Calculated properties

Q: What does transition-state theory on r2SCAN+rVV10 give for the reaction O-H* + SiMe3Cl → O-SiMe3* + HCl (SiMe3Cl = chlorotrimethylsilane) on methylated amorphous SiO2 with 2.8 × 10¹⁴ Si-CH3/cm² and 1.4 × 10¹⁴ OH/cm² (SiOCH model) (at a gas pressure of 10 Pa, in a 1.45 nm² simulation cell) (remark: this method missed its lab check on sticking probabilities; one patch of a glass that a learned potential made; the slab may have a lower form)?
A: The Arrhenius activation energy of the surface reaction starting from the adsorbed state at 250 °C is 1.34 eV, the log10 of the frequency factor for reaction of the adsorbed molecule in s⁻¹ at 250 °C is 11.7, the log10 of the surface reaction rate constant relative to the adsorbed state, k in s⁻¹, T = 250 °C is -1.3, the decadic logarithm of the reverse reaction rate constant, k in s⁻¹, at 250 °C is -2.2 and the log10 of the reaction probability at 250 °C is -12.7.

Task: estimate the GGA-PBEsol result for Ca5Ag3 in I4/mcm (r2SCAN structure).
Answer: G/A (ballistic) across (001) 0.316 ×10¹⁵ S/m², G/A (ballistic) across (100) 0.365 ×10¹⁵ S/m², G/A (ballistic) across (110) 0.358 ×10¹⁵ S/m², G/A (ballistic) across (101) 0.357 ×10¹⁵ S/m² and G/A (ballistic) across (111) 0.359 ×10¹⁵ S/m²

Q: What does B3LYP-D4/C-PCM give for the oxidation of the Si-Si bond in the silicon cluster model Si(SiH3)F2-SiH3 by HOCl in aqueous solution (with 3 extra water molecules treated explicitly, 1 mol L⁻¹ etchant, oxidation via a multistep mechanism) (remark: this method missed its lab check)?
A: The Gibbs free energy increase at 25 °C between the two points that define the ωB97M-V barrier is 41.8 kJ/mol.

Q: What does rev-vdW-DF2 give for Co(CH2CHCH2) adsorbed on Si-terminated CoSi2(111)?
A: The shortest adsorbate-to-substrate Co–Si bond distance is 2.32 Å, the minimum Co-Co bond length between adsorbate and surface is 2.65 Å, the maximum Co-C bond length within the adsorbate is 2.12 Å, the intra-adsorbate C–H bond length is 1.09 Å and the C–C bond length in the adsorbate is 1.42 Å.